First-principles data

- AlInGa4PAs5 (Pmm2, no. 25): HSE06 highest Γ-point phonon frequency of the simulation cell 365.4 1/cm, E_mix (ref. In2Ga4PAs5 and Al2Ga4PAs5, both Pmm2) 5.592 meV atom⁻¹
- Sr3CaTa2O9 (P-3m1, no. 164): r2SCAN highest Γ-point phonon frequency of the simulation cell 877.8 1/cm
- ordered Al0.5In0.5Se2 (C2/m, no. 12): PET-OMat-S+D3(BJ) (machine-learned potential) highest Γ-point phonon frequency of the simulation cell 328.9 1/cm
- CdZn2S3 (Cc, no. 9): Stillinger-Weber (force field) highest Γ-point phonon frequency of the simulation cell 464.1 1/cm
- BaGa2Po4 (I422, no. 97): r2SCAN highest Γ-point phonon frequency of the simulation cell 203.8 1/cm
- Hg6S2TeSe3 (P1): r2SCAN highest Γ-point phonon frequency of the simulation cell 254.9 1/cm, E_mix (ref. Hg3SSe2 and Hg3STe2, both Cmc21) 3.295 meV atom⁻¹
- Rb4Li4TeSe3 (I4mm, no. 107): r2SCAN highest Γ-point phonon frequency of the simulation cell 361.8 1/cm, E_mix (ref. RbLiTe and RbLiSe, both P4/nmm) 10.91 meV atom⁻¹
- SrAu2Al3 (P6/mmm, no. 191): PET-OMAD-S (machine-learned potential) highest Γ-point phonon frequency of the simulation cell 362.1 1/cm
- GaOCl (Pmmn, no. 59): rVV10 highest Γ-point phonon frequency of the simulation cell 695.5 1/cm
- CsNaLiTaS4 (I-4, no. 82): r2SCAN highest Γ-point phonon frequency of the simulation cell 436.7 1/cm, E_mix (ref. CsNa2TaS4 and CsLi2TaS4, both I-42m) -8.634 meV atom⁻¹
- Ba2Ca2Au4As3P (Cm, no. 8): r2SCAN highest Γ-point phonon frequency of the simulation cell 262.4 1/cm, E_mix (ref. BaCaAu2As2 and BaCaAu2P2, both P-3m1) 1.713 meV atom⁻¹
- ordered Si0.5Ge2.5N4 (Cc, no. 9): r2SCAN highest Γ-point phonon frequency of the simulation cell 950.2 1/cm, E_mix (ref. Si3N4 and Ge3N4, both P31c) 0.439 meV atom⁻¹
- InGa2AlAs4 (Amm2): r2SCAN highest Γ-point phonon frequency of the simulation cell 353.0 1/cm, E_mix (ref. In3AlAs4 and Ga3AlAs4, both Amm2) 17.90 meV atom⁻¹
- SrPdH4 (Immm, no. 71): r2SCAN+D3(BJ) highest Γ-point phonon frequency of the simulation cell 1971 1/cm
- ordered Mg0.5Hg0.5Se (P-4m2, no. 115): HSE06 highest Γ-point phonon frequency of the simulation cell 275.2 1/cm
- tetragonal LiBO2: r2SCAN+D3(BJ)-ATM highest Γ-point phonon frequency of the simulation cell 973.5 1/cm